DFT results

Q: What does HSE06 (partly with r²SCAN force constants) + T-matrix and Boltzmann transport give for a copper dopant on a carbon site in beta-carborundum (net charge +2, 1 unpaired e⁻, 1E20 defects/cc, free-carrier scattering omitted) (remark: the same calculation in r2SCAN missed its lab check on dopants that give free carriers; the defect's scattering is probably a little low; leaves out scattering by the defect's spin or reorientation; may not be converged in the phonon mesh; rough, as its electronic state depends on the k-points)?
A: The reduction of the lattice thermal conductivity at 300 K is 73 % and the added thermal resistivity at 300 K is 5.0 m K/kW.